First-principles data

According to HSE06 with spin–orbit coupling, hole carriers in arsenic pentasulfide (space group C2/c) has a thermopower at room temperature for a doping level of 1e+18 cm⁻³ of 625 μV/K, a thermopower at room temperature for a doping level of 1e+19 cm⁻³ of 427 μV/K, a thermopower at room temperature for a doping level of 1e+20 cm⁻³ of 232 μV/K and a thermopower at room temperature for a doping level of 1e+21 cm⁻³ of 79 μV/K.

According to HSE06 with spin–orbit coupling, holes in Mg2HgZn2Se5 (space group I-4m2) has a thermopower at room temperature for a doping level of 1e+18 cm⁻³ of 508 μV/K, a thermopower at room temperature for a doping level of 1e+19 cm⁻³ of 316 μV/K, a thermopower at room temperature for a doping level of 1e+20 cm⁻³ of 159 μV/K and a thermopower at room temperature for a doping level of 1e+21 cm⁻³ of 47 μV/K.